DFT results

rev-vdW-DF2 predicts that ordered W₀.₅Mo₀.₅S₂ [P-6m2] (remark: without LO-TO splitting) has a maximum zone-center phonon frequency (no LO-TO splitting) of 460 cm^-1.